Sr2HfReO6 (P21/c, No. 14) by DFT-r2SCAN -> maximum local moment m_max 1.22 Bohr magnetons, energetic preference for ferromagnetism over the lowest-lying alternative ordering -468 meV per magnetic atom